A complex of F incorporated on the O sublattice and La incorporated on the Hf sublattice in monoclinic HfO$_{2}$ (space group P2$_{1}$/c, no. 14) (charge +1, spin 1/2, on the O site with 3 Hf at a mean 2.08 Å, about C1 symmetry, nucleus: F with 2 Hf at 2.08 to 2.23 Å and 1 La at 2.32 Å, part of the defect, 3.11 Å from the atom with the most spin) was studied in PBEsol on HSE06 geometries (remark: in a test radical the isotropic part was over 25% off the all-electron value), where its isotropic part of the fluorine-19 hyperfine coupling equals 0.06 MHz and its ¹⁹F dipolar hyperfine coupling T (A∥ = A$_{iso}$ + 2T) equals 0.98 MHz.

Within DD-PBE0 on HSE06 geometries, a complex of Ca incorporated on the Zr sublattice and F incorporated on the O sublattice in baddeleyite (ZrO$_{2}$) (charge 0, spin 1/2, on the O site with 3 Zr at a mean 2.09 Å, about C1 symmetry, nucleus: F with 2 Zr at 2.11 to 2.25 Å and 1 Ca at 2.23 Å, part of the defect, 2.95 Å from the atom with the most spin) (remark: this charge is never the stable one) is found to have an isotropic part of the fluorine-19 hyperfine coupling of -0.23 MHz, a ¹⁹F dipolar hyperfine coupling T (A∥ = A$_{iso}$ + 2T) of 2.95 MHz and a spin density integrated over the atom's Voronoi cell of 0.000 electrons.